Simulation summary

When an interstitial N2 molecule in amorphous In-Zn oxide (In:Zn = 5:1) is calculated with hybrid DFT (HSE06) (remark: a learned potential made the glass; not checked against measurements; a lower hop is often missed; one hop doesn't show how mobile it is), the standard deviation across sites next to voids of the minimum single-jump diffusion barrier of N2 (q = 0) is 0.84 eV.
We ran DD-PBE0 on an interstitial O2 molecule in amorphous Ga-Zn oxide (Ga:Zn = 1:2) (remark: a learned potential made the glass; not checked against measurements; it may sooner change its charge at most sites; a lower hop is often missed; one hop doesn't show how mobile it is; the sites that gave a value needn't be typical) and found that its standard deviation across sites next to voids of the minimum single-jump diffusion barrier of O2 (q = 0) is 0.73 eV.